HISS gives an unsaturated bond on a Si atom bonded to three other Si atoms, close to the interface of Al₂O₃ on Si(001) (0.9 Å into the Si from interface 1, the upper (001) face of Si against Al2O3, total charge 0, reaction: Si• + HF → Si-F + H) (remark: one path at one site in one model; the released atom ends up bonded, not free; more than one step, with one saddle converged; not checked against measurements) a transition-state energy, ETS, with the bare neutral dangling bond and HF in the gas phase as the energy zero of 0.52 eV.